Computed values

HISS gives the (101) surface plane of intermetallic Mo5Ir4Ni (#123) (10.8 Å film) (remark: doubtful: it includes the strain energy of another functional's geometry) a surface energy of 3.43 J/m².